{"compound": "H-terminated Si(001)-(2×1) under −1.5% in-plane strain", "system": "reaction SiH4(g) + H* → SiH3* + H2(g) (exchange with a surface group; the molecule's Si atom gives one of its own H atoms to the leaving group, and takes the surface's) at a surface Si atom, in-plane supercell area 2.29 nm²", "method": "r²SCAN+rVV10", "remark": "not checked against measurements", "activation energy from the adsorbed state [eV]": 2.39, "apparent activation energy (TS relative to the separated reactants) [eV]": 2.21, "reverse barrier from the adsorbed products [eV]": 2.40, "overall kinetic barrier for reaction and desorption (largest cumulative climb between any state and a later one) [eV]": 2.39}
{"compound": "α-cristobalite SiO2(101) with 4.9 single Si-OH groups per nm²", "system": "reaction O-AlMe(OiPr)* → O-AlHMe* + Me2C=O (β-hydride elimination; following O-H* + AlMe2(OiPr) → O-AlMe(OiPr)* + CH4; the grafted Al is bonded to one O and one OH of the surface), in-plane supercell area 1.63 nm²", "method": "r²SCAN+rVV10", "remark": "not checked against measurements; a higher saddle may lie on the way", "activation barrier [eV]": 2.38, "reverse barrier from the adsorbed products [eV]": 0.51, "overall kinetic barrier for reaction and desorption (largest cumulative climb between any state and a later one) [eV]": 2.73}
{"compound": "amorphous Si3N4 with 4.3 NH2 and 4.3 NH per nm²", "system": "reaction NH2* + PhSH → SPh* + NH3 (PhSH = benzenethiol), 1.16 nm² cell", "method": "ωB97M-V//r²SCAN+rVV10", "remark": "r2SCAN+rVV10 missed its lab check on barriers; a lower path may exist; its edge-sharing tetrahedra may be unusually reactive; one patch of a glass that a learned potential made; the slab has a lower form", "activation barrier from the adsorbed state [eV]": 0.99, "apparent barrier (transition state vs. separated reactants) [eV]": 0.14}
{"compound": "hydroxylated hexagonal La2O3(0001), with 10.0 OH per nm²", "system": "reaction aniline → NHPh* + H* (by N-H scission), 1.20 nm² cell", "method": "optB88-vdW//r²SCAN+rVV10", "remark": "r2SCAN+rVV10 missed its lab check on barriers; includes a rearrangement of the surface; the slab has a lower form; the surface has many forms, and lower ones may exist", "activation barrier from the adsorbed state [eV]": 0.40}
{"compound": "otherwise H-passivated 4H-SiC(000-1) surface with bilayer-high steps", "system": "reaction F* + H* → HF(g) (recombinative desorption) at an atom of a step's edge and a top atom bonded to it (Si-F and C-H), in-plane supercell area 2.62 nm²", "method": "rev-vdW-DF2//r²SCAN+rVV10", "remark": "r2SCAN+rVV10 missed its lab check on barriers; the saddle may be that of another motion", "activation barrier [eV]": 3.85, "reverse barrier from the adsorbed products [eV]": 0.00, "overall kinetic barrier for reaction and desorption (largest cumulative climb between any state and a later one) [eV]": 4.16}
{"compound": "bare TiN(100) surface", "system": "reaction Si(nPr)(OMe)3 → C6H15O3Si* + H* (by C-H scission, with the H going to the surface's N; Si(nPr)(OMe)3 = trimethoxy(propyl)silane), in-plane cell area 1.16 nm²", "method": "optB88-vdW//r²SCAN+rVV10", "remark": "r2SCAN+rVV10 missed its lab check on barriers; crowded by its periodic images", "activation barrier from the adsorbed state [eV]": 1.52, "apparent barrier (transition state vs. separated reactants) [eV]": -0.61}
{"compound": "aminated monoclinic HfO2(001), with 3.8 bridging NH2 and 3.8 bridging OH per nm²", "system": "etch step *Hf + *OH + HCl(g) → *Hf-Cl + H2O(g) (HCl turning OH into H2O), 1.06 nm² slab cell", "method": "ωB97M-V//r²SCAN+rVV10", "remark": "not checked against measurements; the surface is metastable, as it has a lower form", "activation energy from the adsorbed state [eV]": 0.21, "energy of the transition state relative to the isolated reactants [eV]": -0.04}
{"compound": "amorphous TiO2 with 4.1 OH per nm²", "system": "reaction O-H* + TiCl4 → O-TiCl3* + HCl, 1.46 nm² cell", "method": "ωB97M-V//r²SCAN+rVV10", "remark": "r2SCAN+rVV10 missed its lab check on barriers; a higher saddle may lie on the way; one patch of a glass that a learned potential made; the adsorbed molecule has a nearly broken bond", "activation barrier from the adsorbed state [eV]": 0.60}